According to HSE, Zn2Si33C35 (P1) (close pair) (remark: doubtful: it includes the strain energy of another functional's geometry) has a pairwise interaction energy ΔE_int (positive = repulsive) of -0.112 eV.
At the mBEEF level, tantalum titanium nitride (TaTi7N4) (C2/m) (dopants far apart) (remark: doubtful: it includes the strain energy of another functional's geometry) shows a pairwise interaction energy ΔE_int (positive = repulsive) of 0.072 eV.